DFT results

We ran r2SCAN+rVV10 on Al4SiC4 (P63mc, hexagonal) and found that its magnetization M is 0.0 μB/atom. When W5Ge3 (I4/mcm) is calculated with r²SCAN, the magnetization M is 0.0 μB/atom. We ran r²SCAN on K2NaTiOF5 (I4, tetragonal) and found that its magnetization M is 0.0 μB/atom. We ran r2SCAN+rVV10 on Li2ZnSnSe4 (I-42m, tetragonal) and found that its magnetization M is 0.0 μB/atom. When CdGa4As4Se (R3m) is calculated with r²SCAN, the magnetization M is 0.0 μB/atom. We ran HSE06 on copper(I) tetrathiophosphate (Pmn21, orthorhombic) and found that its magnetization M is 0.0 μB/atom. We ran r²SCAN on Na2CdPb (F-43m, cubic) and found that its magnetization M is 0.0 μB/atom. We ran r²SCAN on Ag2MgGeTe4 (I-42m, tetragonal) and found that its magnetization M is 0.0 μB/atom. When Mn8Sn5 (Pnma) is calculated with r²SCAN (remark: the magnetic order is undecided), the magnetization M is 0.0 μB/atom. We ran HSE06 on TiSn3O8 (Immm, orthorhombic) and found that its magnetization M is 0.0 μB/atom. We ran HSE06 on Mg2ZnO3 (P-3m1, trigonal) and found that its magnetization M is 0.0 μB/atom. We ran r2SCAN+rVV10 on MoSn2 (P6222, hexagonal) and found that its magnetization M is 0.0 μB/atom. We ran r2SCAN0 on Hf2TiO6 (P42/mnm, tetragonal) and found that its magnetization M is 0.0 μB/atom. We ran r2SCANh on Sn(PO4)(OH) (P-1, triclinic) and found that its magnetization M is 0.0 μB/atom. We ran r²SCAN on Tm4NiAl (F-43m, cubic) (remark: 4f moments left out) and found that its magnetization M is 0.0 μB/atom. When Sr3Pd2Au9 (Immm) is calculated with r²SCAN, the magnetization M is 0.0 μB/atom. When AgAl5S8 (F-43m) is calculated with r²SCAN, the magnetization M is 0.0 μB/atom. We ran r2SCAN+rVV10 on Rb2P3 (Fmmm, orthorhombic) and found that its magnetization M is 0.0 μB/atom. When Sc2SiS (R-3m, rhombohedral) is calculated with r2SCAN+rVV10, the magnetization M is 0.0 μB/atom. When Sr2Fe3O8 (P-1, triclinic) is calculated with r²SCAN, the magnetization M is 0.0 μB/atom. When Fe3Co4Al (Im-3m, cubic) is calculated with r²SCAN, the magnetization M is 1.9 μB/atom. When KCu2VS4 (Ama2, orthorhombic) is calculated with r2SCAN+rVV10, the magnetization M is 0.0 μB/atom. We ran r²SCAN on Ho2NiSi (P21/m) (remark: 4f moments left out) and found that its magnetization M is 0.0 μB/atom. When BiTi2O2 (I4/mmm, tetragonal) is calculated with r²SCAN, the magnetization M is 0.0 μB/atom.